Computed values

compound, space group, system, functional, surface energy per unit area [J/m^2]
HfVSi, "P4/nmm, #129", "(100) surface plane, d_slab = 5.4 Å", r²SCAN, 2.77